Computed values

Task: estimate the r²SCAN+rVV10 result for tetragonal AcTaO₄ in I4₁/a, No. 88.
Answer: D_calc 8.65 g/cc and cohesive energy (E_coh) 7.48 eV atom⁻¹

Task: estimate the r²SCAN+rVV10, averaged at 300 K result for trigonal MnSbTe₂I in P3m1, No. 156.
Answer: average effective mass of holes 0.81 m₀

Task: estimate the r2SCAN result for CsZn4P3 in P4/mmm.
Answer: formation energy per atom -0.4 eV atom⁻¹

Q: What does r2SCAN give for Na2PdTeSe in Cmc21?
A: The formation energy per atom is -0.9 eV atom⁻¹.

Task: estimate the the learned potential PET-MAD, at its own relaxed structure and not DFT's result for cubic SrPtBi in F4̄3m, No. 216.
Answer: volume after relaxation with a machine learning potential 28.95 Å³ per atom, E_f (MLIP energies, MLIP-relaxed geometries) -0.739 eV atom⁻¹ and energy relative to competing phases from a machine-learning potential at its own optimized geometries 118 meV atom⁻¹

Q: What does PBEsol with the coupling to phonons give for rhombohedral CaGeH in R3̄m, No. 166?
A: The electronic specific heat coefficient γ is 1.25 mJ/(mol K²).

Q: What does a learned potential, which relaxed it where DFT didn't give for orthorhombic Li₇B₄ in Immm, No. 71?
A: The MLIP-optimized volume is 13.14 Å³ per atom, the formation energy ΔEf predicted by a machine-learned interatomic potential (MLIP) for its own relaxed structure is 0.006 eV atom⁻¹ and the MLIP hull distance at the MLIP-optimized geometry is 167 meV atom⁻¹.

Task: estimate the HSE06 result for FeP4 in C2221.
Answer: theoretical minimum direct energy gap 2.18 eV
When FeP4 (monoclinic, P21/c) is measured, the band gap is 0.32 eV (300 K, thermal gap, twice the resistivity activation energy, resistivity vs temperature).

Task: estimate the r²SCAN, from the Fermi surface result for Co3IrN in Pm-3m.
Answer: mean free-carrier plasma frequency ωpl 4.67 eV

Q: What does r2SCAN give for orthorhombic Al(SCN)Cl₂ in Pmc2₁, No. 26?
A: The electronic dielectric constant is 3.29.

Q: What does r2SCAN give for orthorhombic NaLaCdO₃ in Imm2, No. 44?
A: The V/N is 15 Å³ per atom.

Q: What does r²SCAN+rVV10 give for tetragonal CsLiZnS₂ in I4̄m2, No. 119?
A: The formation energy per atom is -1.4 eV atom⁻¹.